DFT results

GFN1-xTB (tight binding) run on rutile TiO2 [P42/mnm], +0.75% biaxial strain in the (001) plane finished: lowest q = 0 optical phonon frequency ν_opt (minus sign if imaginary) = -174.0 cm^-1
PBE+U run on orthorhombic Al1 Gd2 Mn2 [Cmce, No. 64] finished: maximum atom-resolved spin moment = 7.130 Bohr magnetons
rev-vdW-DF2 run on trigonal Mn2 O5 Sb2 [P-3m1, No. 164], pressure: 1.5 GPa finished: net magnetic moment μ = 1.11 Bohr magnetons per atom
PBE run on AgCuS [Pnma] finished: reciprocal of the direction-averaged inverse hole effective mass = 0.509 m0
PBEsol run on tetragonal Co8 Ta3 Ti1 [P-4m2, No. 115], -3% biaxial (001) strain at constant perpendicular cell length finished: electronic DOS in a window of about ±0.4 eV centered on the Fermi energy = 1.308 states/eV per atom, maximum atom-resolved spin moment = 0.000 Bohr magnetons, E_strain = 44.63 meV per atom, ⟨σ∥⟩ (tension positive) = -20.75 GPa
PBEsol run on orthorhombic Al2 Co1 Ni1 [Pmn2_1, No. 31] finished: V/N = 12.4 Å³ per atom
r²SCAN run on TaVN2 [P-6m2], -2% biaxial strain in the (0001) plane finished: cell parameter a = 2.801 Å, c = 5.561 Å, density ρ = 11.42 g/cm³, mean distance to the closest neighbouring atom = 2.105 Å, shortest bond length from V to its first coordination sphere = 2.077 Å, longest center-to-vertex distance in the V coordination polyhedron = 2.077 Å
MACE-MPA-0 (machine-learned potential) run on monoclinic Cd1 Pb1 S4 Sn2 [C2/m, No. 12], biaxial ε∥ = -2.25%, (100) plane finished: V/N = 24.9 Å³ per atom
PBE run on tetragonal trimolybdenum phosphide [I-42m, No. 121], +1.6% uniaxial deformation along [100], cell otherwise fixed finished: electronic DOS in a window of about ±0.4 eV centered on the Fermi energy = 0.695 states/eV per atom
MACE-MPA-0 (machine-learned potential) run on ScSnSe2I [I-4m2] finished: bulk modulus B0 = 33 GPa
Stillinger-Weber (force field) run on trigonal ordered ZnS0.75Te0.25 [P3m1, No. 156] finished: Voigt–Reuss–Hill shear modulus = 35.81 GPa, aggregate Young's modulus Y (VRH) = 96.66 GPa, elastic stiffness coefficient c11 = 188.4 GPa, elastic stiffness coefficient c12 = 97.12 GPa, elastic stiffness coefficient c13 = 71.64 GPa, elastic stiffness coefficient c33 = 131.6 GPa
GFN1-xTB (tight binding) run on orthorhombic ordered W0.25Mo0.75S2 [Pmm2, No. 25], +2% biaxial (010) strain at constant perpendicular cell length (remark: doubtful: it relaxed to a cell whose proportions differ from the given one's by over 8%) finished: calculated lowest direct band-gap energy E_dir = 1.028 eV
SevenNet-0 (machine-learned potential) run on rhombohedral sodium indate [R-3m, No. 166], biaxial ε∥ = +1.6%, (0001) plane finished: V/N = 13.2 Å³ per atom
PBE run on tetragonal Ge2 Sn1 [I-4m2, No. 119] finished: density ρ = 5.242 g/cm³, mean distance to the closest neighbouring atom = 2.607 Å, cell parameter a = 4.284 Å, c = 18.23 Å, average nearest-neighbor distance at the 4-coordinate Sn site = 2.664 Å
PBEsol run on MgSc [Pm-3m], on the lattice of MgEr (remark: without LO-TO splitting) finished: ω_max(Γ) = 200 cm^-1
r²SCAN+D3(BJ) run on NbMoS3Se [P3m1] finished: cell parameter a = 3.282 Å, c = 24.72 Å, density ρ = 5.241 g/cm³, mean distance to the closest neighbouring atom = 2.456 Å, shortest bond length from S to its first coordination sphere = 2.415 Å, longest center-to-vertex distance in the S coordination polyhedron = 2.460 Å